Simulation summary

r2SCAN gives the (11-2) facet of Y5Ge2O12 (space group C2/m, #12) (remark: on (11−2), next to O) a DFT-r2SCAN energy of side-by-side H2 dissociation products of -3.30 eV.

r2SCAN gives the (100) facet of GdNiC2 (space group Amm2, #38) (remark: on (100), next to Gd) a DFT-r2SCAN energy of side-by-side H2 dissociation products of -2.02 eV.

r2SCAN gives the (102) surface of YBi2O4Br (space group P4/mmm) (remark: on (102), next to Bi and O) a DFT-r2SCAN energy of side-by-side H2 dissociation products of -0.29 eV.

r2SCAN predicts that the (010) facet of La4N3F (space group Cmmm, #65) (remark: on the LaN side of (010), next to La and N) has a DFT-r2SCAN energy of side-by-side H2 dissociation products of -0.75 eV.

r2SCAN predicts that the (001) surface of Sc4TiN4 (space group I4/m) (remark: on (001), next to Sc and Ti) has a DFT-r2SCAN energy of side-by-side H2 dissociation products of -1.46 eV.

r2SCAN predicts that the (100) surface of Sc6CN2 (space group C2/m) (remark: on (100), next to Sc) has a DFT-r2SCAN energy of side-by-side H2 dissociation products of -1.64 eV.

r2SCAN gives the (001) surface of TiCu3Zn (space group Cmcm) (remark: on (001), next to Cu and Ti) a DFT-r2SCAN energy of side-by-side H2 dissociation products of -1.12 eV.

r2SCAN predicts that the (11-1) facet of YNi2B2 (space group C2/c, #15) (remark: on (11−1), next to Ni and Y) has a DFT-r2SCAN energy of side-by-side H2 dissociation products of -0.99 eV.

r2SCAN predicts that the (11-21) facet of Mn3N (space group P6322, #182) (remark: on (11−21), next to Mn) has a DFT-r2SCAN energy of side-by-side H2 dissociation products of -0.93 eV.

r2SCAN gives the (510) facet of Mn3Pt7 (space group C2/m, #12) (remark: on (510), next to Pt) a DFT-r2SCAN energy of side-by-side H2 dissociation products of -1.14 eV.

r2SCAN predicts that the (001) facet of stannite Cu2HgSnSe4 (space group I-42m, #121) (remark: on (001), next to Cu and Se) has a DFT-r2SCAN energy of side-by-side H2 dissociation products of 1.61 eV.

r2SCAN gives the (100) facet of Sc6Ga2N (space group Fm-3m, #225) (remark: on the Sc4N side of (100), next to Sc) a DFT-r2SCAN energy of side-by-side H2 dissociation products of -2.24 eV.